First-principles data

compound  system  method  remark  bond length r(O–Y) in the defect centre [angstrom]
hexagonal lanthanum oxide  Oᵢ-Y_La associate, charge -2, at a 4-fold site of O, C1 symmetry  RPBE at r2SCAN's lattice  the structure may be metastable in r2SCAN  2.213